Computed values

1. Ga2RhMn (P4/mmm): r2SCAN+SOC magnetic anisotropy constant 0.98 MJ/m³, magnetic anisotropy energy 0.34 meV per magnetic atom, magnetic anisotropy field 4.1 T, magnetic hardness parameter 1.87, bound on the energy product 70 kJ/m³
2. VPdCu (P4/nmm): r2SCAN+SOC magnetic anisotropy constant 0.066 MJ/m³, magnetic anisotropy energy 0.016 meV per magnetic atom
3. CrCuBaS3 (Cmcm): r2SCAN+SOC magnetic anisotropy constant 0.014 MJ/m³, magnetic anisotropy energy 0.010 meV per magnetic atom
4. Y2Ni7 (R-3m): r2SCAN+SOC magnetic anisotropy constant -0.024 MJ/m³, magnetic anisotropy energy -0.0029 meV per magnetic atom
5. V2NbSe6 (C2/m): r2SCAN+SOC magnetic anisotropy constant 0.25 MJ/m³, magnetic anisotropy energy 0.15 meV per magnetic atom
6. Mn9Nb2Zr (R-3m): r2SCAN+SOC magnetic anisotropy constant 0.53 MJ/m³, magnetic anisotropy energy 0.066 meV per magnetic atom
7. Cr4Mo3 (I4/mmm): r2SCAN+SOC magnetic anisotropy constant -0.22 MJ/m³, magnetic anisotropy energy -0.027 meV per magnetic atom
8. Ni6PdAl (P4/mmm): r2SCAN+SOC magnetic anisotropy constant -0.035 MJ/m³, magnetic anisotropy energy -0.0033 meV per magnetic atom
9. Co7Fe2Y3 (R-3m): r2SCAN+SOC magnetic anisotropy constant -0.097 MJ/m³, magnetic anisotropy energy -0.012 meV per magnetic atom
10. CoMnTaTi (P4mm): r2SCAN+SOC magnetic anisotropy constant -0.48 MJ/m³, magnetic anisotropy energy -0.16 meV per magnetic atom
11. Ni4PtAl (C2/m): r2SCAN+SOC magnetic anisotropy constant 0.53 MJ/m³, magnetic anisotropy energy 0.059 meV per magnetic atom, magnetic anisotropy field 3.4 T, magnetic hardness parameter 2.11, bound on the energy product 30 kJ/m³
12. Ti4Mn3Ir (Pmmm): r2SCAN+SOC magnetic anisotropy constant 0.18 MJ/m³, magnetic anisotropy energy 0.042 meV per magnetic atom